Simulation summary

| compound | symmetry | system | theory | result |
|---|---|---|---|---|
| ZrCo2B2 | I4/mmm | - | r²SCAN | theoretical density 7.51 g/cm^3; signed distance to the hull of all other phases (positive above) 27 meV/atom; cohesive energy of the solid 6.09 eV per atom; density of states at the Fermi energy 0.34 per eV per atom |
| tetragonal Sr16CuCr7Sb8O48 | #87 | - | r2SCAN+U | E_form -2.56 eV per atom |
| orthorhombic Y3Ni2Ga9 | #71 | - | r²SCAN | net magnetization 0.00 Bohr magnetons per atom |
| monoclinic Cu2ZnGeTe3S | #8 | Ag_i | the study of a defect (r2SCAN+rVV10, against HSE06's band edges) | defect formation energy E_f (EF at midgap, most favorable chemical potentials) 1.00 eV; ΔEf of the interstitial (EF at mid-gap, μ of the pure element) 0.95 eV |